Calculated properties

BaCaCu2Si2 (space group P-3m1) was studied in r²SCAN (remark: doubtful), where its average DOS within approximately ±0.4 eV of the Fermi level equals 0.529 states/eV per atom.
The point defect Cu_Co in CoCr3Nb2 (space group R-3m, rhombohedral) (on 1 of 4 sublattice sites) was studied in optB86b-vdW (remark: doubtful: it includes the strain energy of another functional's geometry), where its energy of substitution equals 0.5 eV.
AgBaBiS3 (space group P21/m, monoclinic) was studied in rev-vdW-DF2, where its effective mass of electrons equals 0.37 m₀.
Within HSE, CaHCl2 (space group P-1) is found to have an a of 4.131 angstrom, a cell parameter along the b axis of 7.159 angstrom and a unit-cell parameter c of 9.226 angstrom.
the Ru3Si2W (110) surface (space group P4/mmm, tetragonal) (8.1 Å slab) was studied in r²SCAN, where its average nearest-neighbour interatomic distance equals 2.487 angstrom, its slab thickness d between the centres of the outermost atoms equals 6.293 angstrom and its min. internuclear distance equals 2.431 angstrom.
Mo substituting for Ti (site 4 of 4) in HfTi7N8 (space group C2/m) (1 in 21) was studied in r2SCAN+SOC (remark: doubtful: it includes the strain energy of another functional's geometry), where its energy of substitution equals 3.2 eV.
Within r2SCAN+SOC, the point defect Zr_Pt in L12 Cu3Pt (on 1 of 8 sublattice sites) (remark: doubtful: it includes the strain energy of another functional's geometry) is found to have an energy of substitution of 0.6 eV.
Within HSE, the Cu3Ni (110) surface (space group P4/mmm, tetragonal) (7.1 Å slab) is found to have a calculated VBM–CBM gap of 0.0 eV. Experimentally, bulk Cu0.75Ni0.25 (alloy, Fm-3m) has a band gap of 0 eV (metallic, no gap).
Within r2SCAN+D3(BJ), Ga4PAsSb2 (space group Cm) is found to have a calculated largest eigenvalue gap in the neighborhood of the Fermi level of 0.686 eV and a calculated energy gap between occupied and unoccupied states of 0.686 eV.
The neutral point defect Va_Si (site 2 of 6) in CGe7Si8 (space group Pmm2, orthorhombic) (32-site supercell, all Δμ = 0 relative to the elemental phases) was studied in LDA (remark: doubtful: it includes the strain energy of another functional's geometry), where its formation energy equals 2.2 eV.
Ru substituting for Ti in NiAs-type TiSe (space group P63/mmc) (1 in 18) was studied in r²SCAN, where its energy of substitution equals 2.6 eV.
Bi8EuMg4Sr3 (space group Amm2, orthorhombic) was studied in HSE, where its enthalpy of formation equals -0.7 eV per atom.
Within OFR2, the point defect Fe_Cu (4-fold site) in Cu3Mn3Se8 (space group R-3m, rhombohedral) (on 1 of 6 sublattice sites) is found to have an average DOS within approximately ±0.4 eV of the Fermi level of 0.585 states/eV per atom, a spin polarization around the Fermi energy of -0.18 %, a total magnetic moment per cell of 18.9 μB and a maximum local spin moment of 2.963 μB.
Ni substituting for Pd (site 3 of 4) in Pd20Te7 (space group R-3) (1 in 20) was studied in GGA-PBEsol, where its average DOS within approximately ±0.4 eV of the Fermi level equals 0.464 states/eV per atom.
AgPtSr4 (space group P4/mmm, tetragonal) was studied in GGA-PBEsol, where its average DOS within approximately ±0.4 eV of the Fermi level equals 0.644 states/eV per atom.
Within N12, Au substituting for Ga in HfCuGaAl (space group Pmmm) (1 in 8) (remark: doubtful: it includes the strain energy of another functional's geometry) is found to have an energy of substitution of 0.6 eV.